Computed values

We ran r²SCAN on Se on O's site in cubic Sc2O3 [Ia-3] and found that its Bader charge of the Se atom (defect charge +6) is 1.95 e, its Bader charge of the Se atom (defect charge +4) is 0.90 e, its Bader charge of the Se atom (defect charge +2) is -0.21 e, its Bader charge of the Se atom (defect charge 0) is -1.13 e and its Bader charge of the Se atom (defect charge -2) is -1.15 e.
When Se on P's site in zinc-blende AlP [F-43m] is calculated with r²SCAN, the Bader charge of the Se atom (defect charge +1) is -1.59 e.
We ran r²SCAN on Se on F's site in rhombohedral YOF [R-3m] and found that its Bader charge of the Se atom (defect charge +5) is 1.86 e, its Bader charge of the Se atom (defect charge +3) is 0.76 e, its Bader charge of the Se atom (defect charge +1) is -0.19 e and its Bader charge of the Se atom (defect charge -1) is -1.21 e.
We ran r²SCAN+rVV10 on a neutral Se atom on As's site in clean (2×2)-reconstructed GaAs(111)A surface (in-plane supercell area 1.66 nm²) (remark: includes a rearrangement of the surface) and found that its Bader charge of the Se atom (in the second atomic layer (a fourfold site)) is -0.82 e.